Simulation summary

O at the asymmetric 104° grain boundary (2 -3 5)/(-1 0 -1) in MnP-type NiSi, lowest arrangement found, 3.16 solute atoms per nm² / DFT (PBEsol) (remark: not checked against measurements; the solute changed the boundary's structure; may depend on the cell's size) / segregation energy from its most stable site in bulk NiSi (negative if bound) (mean per solute atom) -2.48 eV